According to r²SCAN+rVV10, a single Cu adatom at a B step (with a triangular microfacet) of fcc Co(111) has a relative energy of the lower-edge step site (terrace = 0) of -0.515 eV.
At the r²SCAN+rVV10//rev-vdW-DF2 level, the elementary step CHC* + O* → C2* + OH* on Ru(10-11) (remark: the same calculation in rev-vdW-DF2 missed its lab check) shows an E$_{TS}$ − E$_{IS}$, with the reactants adsorbed separately as the initial state of 1.67 eV.
According to r2SCAN, interstitial H in a stack of orthorhombic Hf0.5Zr0.5O2 between TiN(111) electrodes with 5.6 more O per nm² (8.1 Å from the electrode's outer plane at interface 1, in the orthorhombic Hf0.5Zr0.5O2, 6.3×10¹³ per cm²) (remark: one site in one model; the oxide holds a little charge at the Fermi level) has a defect charge state q at the Fermi level of the electrode of -1 e.
According to PBE0-D3(BJ), the gas-phase reaction [WOF4]2 → 2 WOF4 (remark: not checked against measurements) has a Δ$_{diss}$H(298 K) of 44.9 kJ mol⁻¹ and an entropy of reaction, ΔS$_{rxn}$ (T = 298 K, P = 1 bar) of 172 J/(mol K).